Within GGA-PBEsol, CoIrPt8 (space group P4/m) is found to have a ΔE_mix vs. I4/m CoPt4 and I4/m IrPt4 of -4.787 meV/atom, a νH of 0.335, a longitudinal sound speed in the polycrystalline material of 4.572 km s⁻¹, a transverse acoustic velocity vT in polycrystalline form of 2.276 km s⁻¹ and a Debye temperature derived from elastic moduli of 311.4 K.